DFT results

formula, symmetry, system, theory, remark, result
tetragonal Cu3In3NbTa, "P4mm, no. 99", -, r²SCAN+SOC, -, atomic volume 17.1 A^3/atom
Mg4VO5, I4/m, -, TASK, not the ground state; doubtful, electron effective mass m* 1.14 m_0
tetragonal AgAlMg2Se4, "I-42m, no. 121", -, PET-OMAD-S (machine-learned potential), -, B_0 52 GPa
In6As5Sb, Pmm2, -, DFT-PBEsol, -, Debye temperature from elastic constants 227.6 K
Al3BN2As2, P3m1, -, HISS, -, atomic volume 13.8 A^3/atom
monoclinic NS, "P21/c, no. 14", pressure: 1.5 GPa, rev-vdW-DF2, doubtful: a label or description may not fit the structure that was computed, lowest Γ-point phonon frequency excluding acoustic modes (imaginary reported as negative) 101.2 cm^-1
orthorhombic MoNb3Ta2, "Amm2, no. 38", -, DFT-r2SCAN, -, ρ 11.62 g/cc; average nearest-neighbor distance 2.803 Å; unit-cell edge length a 4.610 Å; unit-cell parameter b 4.633 Å; lattice constant c 9.861 Å; Ta-site bond length averaged over the 8 nearest neighbours 2.849 Å
Mg3ZnSe4, R-3m, -, DFT-r2SCAN, -, ΔE_f -1.22 eV per atom